{"formula": "Ba2PbO3", "sg": "P-1", "xc": "r²SCAN", "crystal density [g/cm^3]": 6.53, "E_compound − E_competing phases [meV/atom]": 43, "energy of cohesion [eV/atom]": 4.83}